Simulation summary

1T-vanadium diselenide (P3̄m1), Ge substituting for Se, 1 in 18; r²SCAN+D3(BJ) (remark: doubtful: it includes the strain energy of another functional's geometry); substitution energy 2.12 eV
B1 cadmium sulphide, Er substituting for Cd, 1 in 16; r2SCAN; substitution energy -3.41 eV
VNbO₄ (P2/c), N substituting for O (next to 2 Nb and 1 V), 1 in 16; PBEsol; substitution energy 3.00 eV
M-type gadolinium tantalate, P substituting for O (3-fold site), 1 in 16; HSE06; substitution energy 7.46 eV
Sr₃Sc₄O₉ (R3), K substituting for Sr (site 3 of 3), 1 in 6; LDA (remark: doubtful: it includes the strain energy of another functional's geometry); substitution energy 4.40 eV
Pd2In3 (P-3m1), Ir substituting for Pd, 1 in 12; PET-OMat-S (machine-learned potential); substitution energy 0.72 eV
Mn₂Cl₂BrI (Cm), In substituting for Mn (next to 3 Br and 3 Cl), 1 in 8; r²SCAN+rVV10; substitution energy 1.69 eV
Mg2RhBiO6 (R3), Pt substituting for Rh, 1 in 4; PBEsol; substitution energy 0.70 eV
zero-dimensional perovskite Cs4PbBr6 (R-3c), Au substituting for Pb, 1 in 4; optPBE-vdW (remark: doubtful: it includes the strain energy of another functional's geometry); substitution energy 3.10 eV
CrPt6Ga (P4/mmm), Al substituting for Ga, 1 in 4; BEEF-vdW (remark: doubtful: it includes the strain energy of another functional's geometry); substitution energy -0.98 eV
K₄Ta₃BiO₁₂ (Im3̄m), Nb substituting for Ta, 1 in 6; HSE06 (remark: doubtful: it includes the strain energy of another functional's geometry); substitution energy 0.78 eV
stannite copper zinc germanium selenide, As substituting for Se, 1 in 16; PBEsol; substitution energy 0.85 eV